Calculated properties

formula, space group, system, functional, remark, result
alpha-cristobalite SiO2 (101) surface carrying 4.9 × 10¹⁴ single silanols/cm², -, "band of the bend of NH bonded to Hf and N (mixed with the twist of NH2 bonded to Hf and N; the higher in wavenumber of 2 such; one mode per cell) at the reacting site after the step O-HfCl3* + N2H4 → O-HfCl2(NHNH2)* + HCl (earlier: HfCl4 binds at O-H and loses Cl as HCl), 1.6 nm² cell", r2SCAN+rVV10, the product may have lower forms, proportion of the band due to the named motion 65 %
CHCC(ads) → CH(ads) + C2(ads) on RuAl(100) with Al termination, -, -, optB88-vdW//rev-vdW-DF2, not checked against measurements, ΔE_rxn (species adsorbed separately) 1.01 eV
gas-phase ion-pair formation e⁻ + SnCl2(OMe2) → SnCl2⁻ + Me2O⁺ + e⁻, -, -, B2GP-PLYP-D3(BJ)//ωB97X-D3(BJ), not checked against measurements, minimum energy thermochemically required for the reaction at 0 K 9.04 eV
(100) 180° domain wall in orthorhombic Pca21 Zr0.75Hf0.25O2, -, "with the tetragonal pattern reversed and the polar layers in register, cations ordered with one Hf in each 12-atom cell", r2SCAN meta-GGA, not checked against measurements, "wall polarization change ΔP, with oxygen crossing the cation layer 136.4 μC/cm²"
the reaction Mo(N(CH3)2)* + O* → Mo(CH3NCH2)* + OH* on Mo(110), -, -, optB88-vdW//rev-vdW-DF2, this method puts whole depositions too far uphill, ΔE_rxn (species adsorbed separately) 0.48 eV
gas-phase reaction La(allyl)3 → La(allyl)2 + allyl, -, -, PBE0-D3(BJ), -, smallest La-C interatomic distance to the leaving ligand in the reactant 2.650 Å; largest La-C separation between the centre and the leaving ligand in the reactant 2.761 Å; total Wiberg-Mayer bond order to the leaving ligand 1.03; net charge on the dissociating ligand in the undissociated reactant from Bader analysis -0.61 e; electronic dissociation energy with fragments kept at their geometries in the reactant 326 kJ/mol
doubly H-occupied O vacancy in amorphous InGaZnO4, -, -, DD-PBE0, a learned potential made the glass; not checked against measurements, "RMS deviation from the site average of the lowest one-jump barrier in charge state 0, from two M–H to one M–H and one OH (M = metal) 0.34 eV; std. dev. of the lowest single-hop energy barrier over sites, H migration among metal sites, charge state 0 0.48 eV"
gas-phase elimination of an atomic fluorine anion from IrOF3⁻ to leave IrOF2, -, -, ωB97M-V//ωB97X-D3(BJ), not checked against measurements; a ground state's spin is unsure, energy of dissociation at 0 K 3.70 eV
nickel monoaluminide (NiAl), Pm-3m, "free-standing wire, 0.56 nm across and running along [100],, 6 atoms per repeat, as Al3Ni3", RPBE on rescaled r2SCAN geometries, not checked against measurements, formation energy per atom relative to the parent bulk crystal at 0 K 1.045 eV atom⁻¹; effective surface energy γ_eff at 0 K (excess energy per nominal area) 1.92 J m⁻²
"adsorbed MoOCl4 on hydroxylated alpha-Al2O3(0001), 15.3 bridging OH/nm²", -, "coverage 0.73 per nm², intact", r2SCAN+rVV10, a bond of the surface opens, "energy cost of deforming the surface to its adsorbed geometry 1.78 eV; adsorbate contribution to the deformation energy 1.69 eV; interaction term of the adsorption energy, with adsorbate and surface in their deformed geometries -4.39 eV; Ec^nl contribution to E_ads -0.48 eV; change in zero-point energy upon adsorption 0.02 eV; highest harmonic vibrational frequency of the adsorbate 982 cm-1"
SiN(CH3)2 adsorbed on Si-terminated C54-TiSi2(111), -, -, RPBE//rev-vdW-DF2, the same calculation in rev-vdW-DF2 missed its lab check, "formation energy referenced to gas-phase CH4, NH3, SiH4 and H2 2.33 eV"
insertion reaction SiH2I2 + SiH2 → SiH3SiHI2 in the gas phase, -, -, ωB97M-V//ωB97X-D3(BJ), -, enthalpy change from reactants to products at 298 K -226.9 kJ/mol; ΔGr at 1 bar and 100 °C -172.2 kJ/mol; ΔGr at 1 bar and 200 °C -157.0 kJ/mol; ΔGr at 1 bar and 300 °C -142.0 kJ/mol; ΔGr at 1 bar and 400 °C -127.0 kJ/mol
wurtzite-structure GaN containing 4.17 at.% beryllium and 4.17 at.% titanium relative to total cations, -, "stress-free, one quasi-random Ga44Be2Ti2N48 cell", DFT (PBEsol), not checked against measurements, stiffened longitudinal acoustic velocity along c 7.93 km s⁻¹
"Pca2₁ HfO2 with 18.8% Yb on cation sites, compensated by vacancies on 4.69% of O sites", -, "stress-free, one quasi-random Hf26Yb6O61 cell", HSE06 hybrid DFT, the polar phase is strongly distorted; a more distorted form of the stress-free polar phase is lower, average clamped static dielectric constant 22.7; static dielectric constant along the long a axis at fixed strain 19.6; static relative permittivity εr along the b axis at constant strain 23.0; static dielectric constant parallel to the polarization axis c at constant strain 25.6
amorphous Si3N4 with surface densities of 4.3 NH2 and 4.3 NH per nm², -, "tetrakis(dimethylamido)hafnium adsorbed on a full inhibitor layer of methanesulfonic acid (bound by MeSO3H + NH2* → CH3SO3* + NH3; 3.4 per nm²), less one molecule per cell,, 1.16 nm² cell", transition-state theory on optB88-vdW//r2SCAN+rVV10, not checked against measurements; one patch of a glass that a learned potential made; the slab has a lower form; with estimated vibrations, decadic logarithm of the molecular desorption rate constant in s⁻¹ at 150 °C 11.3
bare W(110), -, "reaction FC6H4NH2 → C6H5FN* + H* (by N-H scission), 1.13 nm² cell, gas at 10 Pa", transition-state theory on rev-vdW-DF2//r2SCAN+rVV10, this method missed its lab check on sticking probabilities; assumes that the H is carried off, "log10 of the net rate per site in s⁻¹ at 150 °C, ignoring competing reactions 4.3; log10 of the net rate per site in s⁻¹ at 250 °C, ignoring competing reactions 4.3; log10 of the net rate per site in s⁻¹ at 350 °C, ignoring competing reactions 4.3; log10 of the net rate per site in s⁻¹ at 450 °C, ignoring competing reactions 4.3"
reaction HiPr-amd* → iPr-amd* + H* on Cu(111), -, "HiPr-amd: N,N'-diisopropylacetamidine, iPr-amd: N,N'-diisopropylacetamidinate", harmonic transition-state theory on RPBE//rev-vdW-DF2, -, "common logarithm of the rate constant of the back reaction in s⁻¹ per site, at 300 °C and unit coverages 6.8; common logarithm of the reaction probability per molecule striking the surface from the gas at 300 °C -20.5"
a free-standing (11-20) film of 10 cation layers cut from wurtzite (P63mc) GaN, -, with 3 HF taken up on each face per 29 Å² cell, r2SCAN+rVV10, not checked against measurements; some molecules are loosely bound and turn easily; sensitive to the arrangement of H, mean cation–anion bond length in cation layer 1 (numbered from the higher-vacuum-level side) 1.899 Å; mean cation–anion bond length in cation layer 2 (numbered from the higher-vacuum-level side) 1.947 Å; mean cation–anion bond length in cation layer 3 (numbered from the higher-vacuum-level side) 1.947 Å; mean cation–anion bond length in cation layer 4 (numbered from the higher-vacuum-level side) 1.949 Å; mean cation–anion bond length in cation layer 5 (numbered from the higher-vacuum-level side) 1.947 Å; mean cation–anion bond length in cation layer 6 (numbered from the higher-vacuum-level side) 1.950 Å
bare Ru(0001) versus amorphous HfO2 with 6.7 OH per nm², -, "initial uptake of (cyclopentadienyl)tris(dimethylamido)hafnium after the inhibitor 2,2,6,6-tetramethyl-3,5-heptanedione (enol) (100 Pa; a full layer wherever it stays), precursor at 10 Pa", transition-state theory on r2SCAN+rVV10 (no better than guessing on published processes), "this method missed its lab check on sticking probabilities; first steps on ideal surfaces, not a film's selectivity; one patch of a glass that a learned potential made; this approach missed its lab check on selectivity; uptake on Ru(0001) is rough", log10 of the uptake selectivity for Ru(0001) over HfO2 (ratio of rates) at 150 °C 28.5
gas-phase GeF(OH)2 fragmentation yielding GeF(OH) and OH, -, -, CCSD(T)//ωB97X-D3(BJ), not checked against measurements, BDE at 0 K 1.99 eV
gaseous CoMe, -, name: methylcobalt, binary-encounter-Bethe (BEB) theory on Hartree-Fock orbitals with an ωB97M-V threshold, not checked against measurements; Hartree-Fock's electronic state may differ from DFT's, Maxwellian-averaged ionization rate coefficient at an electron temperature of 2 eV 5.4e-16 m³/s; Maxwellian-averaged ionization rate coefficient at an electron temperature of 3 eV 2.9e-15 m³/s; Maxwellian-averaged ionization rate coefficient at an electron temperature of 5 eV 1.3e-14 m³/s; Maxwellian-averaged ionization rate coefficient at an electron temperature of 10 eV 5.4e-14 m³/s
amorphous indium gallium zinc oxide with an atomic ratio of In:Ga:Zn = 1:2:1, -, "O atom (bonded to 2 In and 1 Ga; 3.50 Å from the defect) at interstitial H (charge +1; as a hydroxyl; nearest metals In at 2.7 Å, Ga at 2.9 Å, In at 2.9 Å, Ga at 3.2 Å and Ga at 3.3 Å)", r2SCAN meta-GGA, "not checked against measurements; a learned potential made the glass; includes a lasting rearrangement of the glass; without the cell's charged background, about 0.2 eV higher per unit of positive charge; with the core hole its sign may differ", "initial-state contribution to the O 1s binding energy shift from the average over O atoms in the defect-free film -0.44 eV; O 1s binding energy shift in the initial-state approximation, relative to the same atom without the defect -0.42 eV"
(0001) face of ruthenium with 25% of its hcp hollows filled by oxygen in a 2×2 superstructure, -, "S atom (in CH3O3S; bonded to 3 O and C) of reacted MeSO3H (split into CH3O3S (on Ru) and H (on O)), coverage 0.99 per nm²", r2SCAN ΔSCF on r2SCAN+rVV10 geometries, not checked against measurements; other products may be lower, "core-level S 2p3/2 binding-energy shift (relative to S bonded to 3 O and C in gaseous MeSO3H, after adding the adsorbate-free surface's work function) -1.15 eV; initial-state part of the S 2p3/2 shift (relative to S bonded to 3 O and C in gaseous MeSO3H, after adding the adsorbate-free surface's work function) 1.41 eV; final-state (screening) part of the S 2p3/2 shift (relative to S bonded to 3 O and C in gaseous MeSO3H, after adding the adsorbate-free surface's work function) -2.56 eV"
Zr substituting for one Cu atom at a depth of 1.0 Å in Al-terminated θ-CuAl2(001), -, Zr relaxes off the site, rev-vdW-DF2, "a whole plane shifted sideways, so it may depend on the slab's size", h_Zr above the clean-surface top atomic plane -0.53 Å; distance of Zr from the ideal lattice position 0.81 Å; Zr–Al nearest-neighbour distance 2.80 Å; Zr–Cu nearest-neighbour distance 2.94 Å; partial charge on Zr from Bader analysis 0.82 e; largest shift in a host atom's position 1.38 Å